{"formula": "ZnNiO2", "sg": "Pmmm", "xc": "PET-OMat-S (machine-learned potential)", "polycrystalline shear modulus in the Voigt-Reuss-Hill approximation [GPa]": 73.02, "VRH-averaged elastic modulus E [GPa]": 194.1, "maximum phonon frequency at Γ (simulation cell) [cm⁻¹]": 505.7, "Poisson's ratio from the Hill-averaged bulk and shear moduli": 0.329, "polycrystalline P-wave velocity [km s⁻¹]": 6.597, "v_t (polycrystal) [km s⁻¹]": 3.328}
{"formula": "Sn2TiO4", "sg": "P42/mbc", "xc": "MACE-MPA-0 (machine-learned potential)", "remark": "doubtful: the cell is unstable against strain in DFT", "polycrystalline shear modulus in the Voigt-Reuss-Hill approximation [GPa]": 12.36, "VRH-averaged elastic modulus E [GPa]": 34.65, "elastic modulus C11 [GPa]": 62.35, "elastic modulus C12 [GPa]": 62.00, "elastic modulus C13 [GPa]": 36.59, "elastic modulus C33 [GPa]": 145.7}
{"formula": "TaTiNb5Pd", "sg": "Immm", "xc": "PET-MAD-S 1.6 (machine-learned potential)", "polycrystalline shear modulus in the Voigt-Reuss-Hill approximation [GPa]": 40.61, "VRH-averaged elastic modulus E [GPa]": 111.2, "Poisson's ratio from the Hill-averaged bulk and shear moduli": 0.369, "polycrystalline P-wave velocity [km s⁻¹]": 4.540, "v_t (polycrystal) [km s⁻¹]": 2.066, "elastic Debye temperature θ_D [K]": 267.3}
{"formula": "RbLiZnTe2", "sg": "I-4m2", "case": "on the lattice of KLiZnTe2", "xc": "PET-OMAD-S (machine-learned potential)", "polycrystalline shear modulus in the Voigt-Reuss-Hill approximation [GPa]": 14.87, "VRH-averaged elastic modulus E [GPa]": 37.70, "elastic modulus C11 [GPa]": 57.27, "elastic modulus C12 [GPa]": 11.88, "elastic modulus C13 [GPa]": 17.27, "elastic modulus C33 [GPa]": 38.77}
{"formula": "Fe3As", "sg": "P63/mmc", "xc": "MACE-MPA-0 (machine-learned potential)", "polycrystalline shear modulus in the Voigt-Reuss-Hill approximation [GPa]": 22.31, "VRH-averaged elastic modulus E [GPa]": 62.96, "relative energy vs. the Pm-3m polymorph [meV/atom]": 8.03, "Poisson's ratio from the Hill-averaged bulk and shear moduli": 0.411, "polycrystalline P-wave velocity [km s⁻¹]": 4.144, "v_t (polycrystal) [km s⁻¹]": 1.612}
{"formula": "Ga2B2As3Sb", "sg": "P3m1", "xc": "PET-OMat-S (machine-learned potential)", "polycrystalline shear modulus in the Voigt-Reuss-Hill approximation [GPa]": 30.23, "VRH-averaged elastic modulus E [GPa]": 79.64, "elastic modulus C11 [GPa]": 105.8, "elastic modulus C12 [GPa]": 40.19, "elastic modulus C13 [GPa]": 56.79, "elastic modulus C33 [GPa]": 153.3}
{"formula": "Rh7In", "sg": "Fm-3m", "xc": "PET-OMat-S (machine-learned potential)", "polycrystalline shear modulus in the Voigt-Reuss-Hill approximation [GPa]": 112.5, "VRH-averaged elastic modulus E [GPa]": 288.4, "elastic modulus C11 [GPa]": 321.2, "elastic modulus C12 [GPa]": 169.6, "elastic modulus C44 [GPa]": 146.6, "Poisson's ratio from the Hill-averaged bulk and shear moduli": 0.282}
{"formula": "CaMnAs", "sg": "P4/nmm", "case": "at 4.5 GPa", "xc": "PET-OMat-S (machine-learned potential)", "polycrystalline shear modulus in the Voigt-Reuss-Hill approximation [GPa]": 51.28, "VRH-averaged elastic modulus E [GPa]": 128.6, "elastic modulus C11 [GPa]": 151.5, "elastic modulus C12 [GPa]": 67.59, "elastic modulus C13 [GPa]": 58.96, "elastic modulus C33 [GPa]": 116.7}